First-principles data

MgLa2Y (space group No. 119), (100)-oriented surface, 4.9 Å film by vdW-DF-cx (remark: doubtful: it includes the strain energy of another functional's geometry) -> γ_surf 1.04 J m-2
Heusler Zr2TiAl, (110)-oriented surface, 7.2 Å film by r2SCAN+D3(BJ)-ATM -> γ_surf 1.93 J m-2
La4AuAg2Ga (space group No. 166), (11-20)-oriented surface, 7.9 Å film by HSE06 hybrid DFT (remark: doubtful: it includes the strain energy of another functional's geometry) -> γ_surf 0.82 J m-2
CaBi2O4 (space group No. 43), (110)-oriented surface, 8.2 Å film by HSE06 hybrid DFT (remark: doubtful: it includes the strain energy of another functional's geometry) -> γ_surf 0.08 J m-2